DFT results

| Compound | Space group | System | Functional | Volume [A^3/atom] |
|---|---|---|---|---|
| TiSn2O4 | P42/mbc, No. 135 | -1.5% uniaxial strain along [110] | r2SCAN | 15.3 |